1. low-cristobalite SiO2(101) carrying 4.9 single (Q³) SiOH groups per 100 Å², reaction O-Zr(NMe2)3* + H2S → O-Zr(NMe2)2(SH)* + HNMe2 (co-reactant's ligand exchange; following O-H* + Zr(NMe2)4 → O-Zr(NMe2)3* + HNMe2; the grafted Zr is bonded to one O and one OH of the surface), computational cell spanning 1.63 nm^2: r²SCAN+rVV10 (remark: the starting surface has a lower form) product bond length r(Zr–S) for the newly formed bond 2.52 Å